Compound & Symmetry & System & Method & Remark & Quadrupole coupling eQVzz/h of ⁶⁹Ga [MHz] & Net spin on the atom (in its Voronoi cell) [electrons] \\
\hline
wurtzite gallium(III) nitride & - & Mn on the Ga site, charge +1, spin 3/2, about Cs symmetry, nucleus: Ga with 4 N at 1.93 to 2.01 Å, 3.21 Å from the atom with the most spin & r2SCAN on HSE06 geometries & - & 18.1 & 0.009 \\
β-Ga2O3 & C2/m & Sn on Ga's site next to interstitial O, charge 0, spin 1/2, on the Ga site with 6 O at a mean 2.00 Å, about C1 symmetry, nucleus: Ga with 5 O at 1.83 to 2.22 Å, 2.22 Å from the atom with the most spin & PBEsol on HSE06 geometries & this charge is never the stable one & 21.9 & -0.004 \\